First-principles data

BaSrCuGe [#160] was studied in PET-MAD-S 1.6 (machine-learned potential), where its bulk modulus equals 18 GPa. Within LDA, TiNb₂ [#194] (remark: doubtful: the cell and its end members may not have kept one structure) is found to have an energy of mixing from Ti and Nb in the P6/mmm structure of -2.231 meV/atom. Ti₂PtCuAl₂ [#187] was studied in MACE-MPA-0 (machine-learned potential) (remark: without LO-TO splitting), where its highest zone-center phonon frequency equals 347 cm-1. Within r2SCAN, KCsLiVTe4 [I-4] is found to have a mean electron effective mass of 1.35 m_e. Within PET-OMAD-S (machine-learned potential), Ca₃PdAs₄ [#71] is found to have a formation energy of -0.89 eV/atom. Ta₂Mn₂IrRh₃ [#69] was studied in PBEsol, where its net magnetic moment equals 0.52 μB/atom. Within r2SCAN, Sc₂InAl₂N₅ [#160] is found to have a lowest optical phonon at the zone centre (negative if imaginary) of 107.7 cm⁻¹, a mean lattice thermal conductivity at 300 K of 8.172 W/(m K), a lattice thermal conductivity across the c axis at 300 K of 8.965 W/(m K), a lattice thermal conductivity along the c axis at 300 K of 6.584 W/(m K) and a mean lattice thermal conductivity at 300 K with a single isotope of each element of 8.176 W/(m K). Within PBEsol, LaFe₂Ge [#166] (remark: doubtful: it relaxed to a cell whose proportions differ from the given one's by over 8%) is found to have a net magnetic moment of 0.63 μB/atom.